Simulation summary

hybrid DFT (HSE06) run on polar orthorhombic (Pca21) ZrO2 with Lu on 6.25% of the cation sites and Nb on 6.25% of the cation sites, 0 GPa, Zr28Lu2Nb2O64 quasirandom supercell, single configuration (remark: not checked against measurements) finished: lattice constant a = 5.271 angstrom, cell parameter b = 5.059 angstrom, cell parameter c = 5.086 angstrom
r2SCAN+rVV10 run on zinc blende Ga0.75Sc0.25N with substitutional O on 6.25% of anions, charge-compensated by cation vacancies on 2.08% of the cation sublattice, 0 GPa, Ga35Sc12N45O3 quasirandom supercell, single configuration (remark: not checked against measurements) finished: lattice constant a = 4.583 angstrom
DFT (LDA) run on GaN:Sc (layered hexagonal, planarity enforced, 50% of all cation sites, alternate (0001) planes doped), σ = 0, Ga24Sc24N48 supercell finished: lattice constant a = 3.504 angstrom, cell parameter c = 4.429 angstrom
DFT (LDA) run on rock salt GaN with Mg on 16.7% of the cation sites and Si on 16.7% of the cation sites, stress-free, one quasi-random Ga32Mg8Si8N48 cell (remark: not checked against measurements) finished: lattice constant a = 4.154 angstrom
hybrid DFT (HSE06) run on wurtzite GaN with La on 25% of the cation sites, stress-free, one quasi-random Ga36La12N48 cell (remark: not checked against measurements) finished: lattice constant a = 3.386 angstrom, cell parameter c = 5.412 angstrom
DFT (LDA) run on Hf0.5Zr0.5O2 (polar orthorhombic Pca2₁) doped with Mg on 6.25% of the cation sublattice and charge-balanced by vacancies on 3.12% of O sites, (111) film, εxx = εyy = 0%, single SQS cell (Hf15Zr15Mg2O62) (remark: not checked against measurements) finished: lattice constant a = 5.176 angstrom, cell parameter b = 5.008 angstrom, cell parameter c = 5.016 angstrom
DFT-PBEsol run on rutile TiO2 with 1 Sn for Ti in 8 formula units, stress-free, space group C2/m, the ideal rutile cell's axes a ≤ b (remark: not checked against measurements) finished: a = 4.623 angstrom, unit-cell edge length b = 4.623 angstrom, unit-cell edge length c = 2.974 angstrom, formula unit volume Vfu = 31.77 Å³, max. cell-angle deviation from 90° = 0.3 °
DFT (LDA) run on NaCl-type AlN with Er substituting 50% of the cations, 0 GPa, Al24Er24N48 quasirandom supercell, single configuration (remark: not checked against measurements) finished: lattice constant a = 4.492 angstrom